{"compound": "MgCoF6", "space_group": "R-3, #148", "system": "start: HSE06", "method": "spin-polarised G0W0@HSE06 (with r2SCAN+U's spin-orbit coupling added)", "band gap by G0W0 from HSE06 with spin-orbit coupling [eV]": 4.86, "splitting of the conduction edge between the spins by G0W0 from HSE06 with spin-orbit coupling [eV]": 0.00, "margin from the conduction edge up to the lowest empty d level by G0W0 from HSE06 with spin-orbit coupling [eV]": 0.00}